Computed values

ScAlSi (space group I41md) by DFT-PBEsol -> electronic DOS in a window of about ±0.2 eV centered on the Fermi energy 0.214 states/eV per atom, shear modulus (VRH average) 45.18 GPa, Hill Young's modulus EH 116.8 GPa, c11 142.8 GPa, c12 59.54 GPa, c13 69.73 GPa
CuSn2Sb (space group R-3m) by DFT-r2SCAN -> electronic DOS in a window of about ±0.2 eV centered on the Fermi energy 0.454 states/eV per atom, mean magnitude of the group velocity on the Fermi surface 9.349 10⁵ m/s, direction-averaged ωp 8.117 eV, Drude ħω_p (c-axis component) 9.222 eV, direction-averaged resistivity scaling figure of merit (ρ0λ) 9.139 10⁻¹⁶ Ω m², in-plane ρλ product 10.77 10⁻¹⁶ Ω m²
orthorhombic RuIr3 (space group Cmmm, No. 65) by rev-vdW-DF2 -> electronic DOS in a window of about ±0.2 eV centered on the Fermi energy 0.914 states/eV per atom, mean magnitude of the group velocity on the Fermi surface 6.671 10⁵ m/s
rhombohedral LaNiCu2 (space group R3m, No. 160) by DFT-r2SCAN -> electronic DOS in a window of about ±0.2 eV centered on the Fermi energy 0.523 states/eV per atom, mean magnitude of the group velocity on the Fermi surface 3.734 10⁵ m/s, direction-averaged ωp 3.704 eV, ħω_p,ab 4.160 eV, Drude ħω_p (c-axis component) 2.562 eV, direction-averaged resistivity scaling figure of merit (ρ0λ) 16.93 10⁻¹⁶ Ω m²
hexagonal CrCo2 (space group P63/mmc, No. 194) by DFT-HSE06 -> electronic DOS in a window of about ±0.2 eV centered on the Fermi energy 0.672 states/eV per atom, shear modulus (VRH average) 75.79 GPa, Hill Young's modulus EH 208.8 GPa, c11 399.7 GPa, c12 347.7 GPa, c13 132.9 GPa
orthorhombic RhNiAl2 (space group Pmma, No. 51) by DFT-PBEsol -> electronic DOS in a window of about ±0.2 eV centered on the Fermi energy 0.424 states/eV per atom, shear modulus (VRH average) 66.57 GPa, Hill Young's modulus EH 178.9 GPa, total-energy difference E − E_P4/mmm 2.22 meV/atom, Poisson's ratio (Voigt–Reuss–Hill average) 0.344, isotropic aggregate VP 6.248 km s⁻¹
tetragonal Ti3Ge (space group I4/mmm, No. 139) by MS2 -> electronic DOS in a window of about ±0.2 eV centered on the Fermi energy 0.890 states/eV per atom, mean magnitude of the group velocity on the Fermi surface 2.656 10⁵ m/s
tetragonal Fe2CoZn (space group P4mm, No. 99) by WC -> electronic DOS in a window of about ±0.2 eV centered on the Fermi energy 0.824 states/eV per atom, mean magnitude of the group velocity on the Fermi surface 2.301 10⁵ m/s, spin polarisation of the electronic states near the Fermi level -57.17 %, largest atomic spin magnetic moment 2.580 μB
monoclinic Ga2B2N2SbAs (space group Cm, No. 8) by DFT-HSE06 -> electronic DOS in a window of about ±0.2 eV centered on the Fermi energy 0.043 states/eV per atom
orthorhombic ordered Hf1.5Ti0.5Ge (space group Fmm2, No. 42) by DFT-HSE06 -> electronic DOS in a window of about ±0.2 eV centered on the Fermi energy 0.356 states/eV per atom
tetragonal VB (space group I41/amd, No. 141) by DFT-HSE06 -> electronic DOS in a window of about ±0.2 eV centered on the Fermi energy 0.253 states/eV per atom
tetragonal Y3Au2Si (space group P4/mmm, No. 123) by BLYP -> electronic DOS in a window of about ±0.2 eV centered on the Fermi energy 0.807 states/eV per atom